Crystal, Space group, Functional, G-modulus [GPa], Modulus of elasticity in tension [GPa]
rhombohedral Mn4Co8Ga3Si, #166, r2SCAN, 111, 282
Sn2TeS, Pmn21, r2SCAN, 15, 37
CdZnInOF5, Cmm2, r2SCAN+rVV10, 28, 77
monoclinic Tl2In4GeSe8, #4, r2SCAN, 11, 27
rhombohedral SnGeTe2, #160, r2SCAN, 21, 51
monoclinic TaAs2, #12, r2SCAN+rVV10, 108, 261
rhombohedral LiBa2Sr2CeCd4As7, #160, r2SCAN, 31, 77
Ag2TiS3, P31m, r2SCAN+rVV10, 19, 53
orthorhombic TlGeTaO5, #33, r2SCAN, 45, 112
monoclinic SrSnTe2, #12, r2SCAN, 23, 57
Hf6O, P-31c, r2SCAN, 67, 173
rhombohedral In2SeS, #160, r2SCAN, 12, 31
monoclinic Ta2Mo4C3N3, #8, r2SCAN, 221, 550
TiRe4N3, P63/mmc, r2SCAN, 212, 538
tetragonal CaGaN, #129, r2SCAN, 57, 139
rhombohedral LiGa3Al6SnAs10, #160, r2SCAN, 35, 88
CaNi2O4, Pnma, r2SCAN+U, 56, 151
monoclinic K3Li2Cu3Ti4O12, #12, r2SCAN+U, 50, 129
trigonal Sr3TiV2O9, #164, r2SCAN, 119, 296
Hf4SiB7, P-6m2, r2SCAN, 198, 464
rhombohedral Sr3Ni2O6, #167, r2SCAN+U, 72, 183
tetragonal Ba6Ru2NH12F, #128, r2SCAN, 27, 69
TlSbTe2, R-3m, r2SCAN+rVV10, 22, 54
gamma-BiB3O6, -, r2SCAN, 112, 263